optB88-vdW//rev-vdW-DF2 gives the reaction CH4* → CH3* + H* on Si-terminated ZrSi2(021) (axes c < a < b) (remark: the same calculation in rev-vdW-DF2 missed its lab check) an activation barrier from the adsorbed reactant of 1.27 eV and an energy of the transition state relative to the gas-phase reactant of 1.11 eV.
transition-state theory on RPBE predicts that a single Ru adatom on Sb-substituted Co(0001) (Sb in 1/4 of the top layer) (remark: not checked against measurements; the adatom is metastable, as it's lower once it enters or rearranges the surface; the added element's arrangement is assumed; the prefactor is assumed, and may be tenfold off) has a rate per path of exchange with a surface atom (25 °C) of 380 s⁻¹, a rate per path of exchange with a surface atom (100 °C) of 32000 s⁻¹, a rate per path of exchange with a surface atom (250 °C) of 5e+06 s⁻¹ and a rate per path of exchange with a surface atom (400 °C) of 8.3e+07 s⁻¹.
hybrid DFT (HSE06) gives Al on Zn's site next to N on O's site in InGaZnO4 (P2/m) (Ga and Zn ordered in rows, charge +1, spin 1/2, on the O site with 2 Ga and 2 Zn at a mean 2.03 Å, about Cs symmetry, nucleus: Al with 4 O at 1.79 to 2.22 Å and 1 N at 1.91 Å, part of the defect, 1.91 Å from the atom with the most spin) (remark: the isotropic part lacks core polarization) an isotropic ²⁷Al hyperfine coupling a of -33.0 MHz and an axial ²⁷Al hyperfine coupling b (A∥ = a + 2b) of 0.89 MHz.
rev-vdW-DF2 gives I atom transfer from adsorbed Al(C2H5)I2 to the Al-terminated θ-CuAl2(001) surface, leaving Al(C2H5)I* (remark: this method missed its lab check) an activation barrier from the adsorbed reactant of 0.18 eV and an energy of the transition state relative to the gas-phase reactant of -1.81 eV.
PBE0-D3(BJ)//ωB97X-D3(BJ) predicts that the gas-phase reaction e + C4H2 → CH⁺ + CHCC + 2e (parent molecule: butadiyne) has a thermochemical threshold energy at 0 K of 19.84 eV.
DFT (r2SCAN) gives bcc W Σ3 (111)[1-10] symmetric tilt grain boundary containing P solute (replacing tungsten 2.0 Å from the grain-boundary plane, one solute atom for every 0.70 nm²) (remark: this method missed its lab check) a segregation energy from a substitutional site in bulk W (negative if bound) of -1.27 eV.
r2SCAN+rVV10 gives t-Hf0.5Zr0.5O2:Sr (P42/nmc) with 3.12% Sr on the cation sublattice and 1.56% charge-compensating V_O on the O sublattice (+1% biaxial strain relative to the polar phase's (001) plane, lowest-energy orientation for this phase, one Zr16Hf15SrO63 SQS cell) (remark: the tetragonal cell is distorted, and is tetragonal only on average) a density of 7.893 g/cm³ and an effective polar phonon frequency of 225 cm-1.
HSE06 on r2SCAN geometries predicts that an In atom (neighbours O at 2.04, 2.06, 2.12 and 2.21 Å; H at 1.89 Å; nearest metal Zn at 3.01 Å; 1.89 Å from the defect) at interstitial H (charge 0; as H on metal; nearest metals Zn at 1.7 Å, In at 1.9 Å, In at 3.4 Å, In at 3.5 Å and Zn at 3.6 Å) in amorphous In-Ga-Zn oxide (In:Ga:Zn = 3:1:1) (remark: a learned potential made the glass; the structure isn't a minimum in HSE06; this form is never the stable one in HSE06) has a net s spin on the atom (in its PAW sphere) of -0.004 electrons, a net p spin on the atom (in its PAW sphere) of 0.012 electrons and a net d spin on the atom (in its PAW sphere) of 0.018 electrons.